According to PET-OMat-S (machine-learned potential), trigonal Sn$_2$AuPd in P$\bar{3}$m1, #164 (-1.5% uniaxial strain along [0001]) has a strain energy per atom of 1.232 meV per atom and a tension-positive uniaxial stress of -1.296 GPa.

At the SevenNet-l3i5 (machine-learned potential) level, WC-type VN (+2% uniaxial strain along [1-100]) shows a strain energy per atom of 4.643 meV per atom and a tension-positive uniaxial stress of 8.585 GPa.